Calculated properties

Calculations on orthorhombic MnFeCo3Ni3 [Cccm, orthorhombic] with MEAM (force field) yield a mean atomic volume of 11.2 Å^3/atom.

Calculations on triclinic NbV3O10 [P1, triclinic] (at 3 GPa) with PET-MAD-S 1.6 (machine-learned potential) yield a mean atomic volume of 12.3 Å^3/atom.

With HSE06+D3, we obtain for tetragonal carbon bisulfide (CS2) [P4_2/mnm, tetragonal] a mean atomic volume of 31.0 Å^3/atom.

With DFT-r2SCAN, we obtain for PtTl2F6 [P-3m1] (-3% uniaxial strain along [1-100]) a mean ε_trans of 1.221 %.

With PET-OMAD-S (machine-learned potential), we obtain for monoclinic Ag5Al2 [C2/c, monoclinic] (remark: without LO-TO splitting) a top zone-centre optical mode of 255 1/cm.

With rSCAN, we obtain for tetragonal Hf2FeIn [P4/mmm, tetragonal] a net magnetization of 0.13 μB/atom.

With DFT-HSE06, we obtain for AgAl7 [Fm-3m] (remark: doubtful: it includes the strain energy of another functional's geometry) a formation energy from the elements of 0.02 eV atom⁻¹.

Calculations on tetragonal MnFe2PdCo2 [P4mm, tetragonal] with DFT-PBEsol (remark: doubtful: it relaxed to a cell whose proportions differ from the given one's by over 8%) yield a net magnetization of 2.09 μB/atom.

With DFT-HSE06, we obtain for rhombohedral magnesium zirconium trioxide (MgZrO3) [R-3, rhombohedral] a density ρ of 4.696 g/cc, an average nearest-neighbor distance ⟨d_NN⟩ of 2.037 angstrom, an a-axis lattice constant of 5.328 angstrom, a unit-cell parameter c of 14.11 angstrom and an average distance from the Mg site to its 6 nearest neighbors of 2.140 angstrom.

Calculations on trigonal W2Ru7Co [P3m1, trigonal] (+6.75% shear strain between [1-100] and [0001]) with BEEF-vdW yield a net magnetization of 0.05 μB/atom.

With AM05, we obtain for monoclinic CaOF [C2/m, monoclinic] an electron effective mass m* of 1.47 mₑ.

Calculations on AlInPSb [Pm] with DFT-PBEsol yield a mean atomic volume of 26.9 Å^3/atom.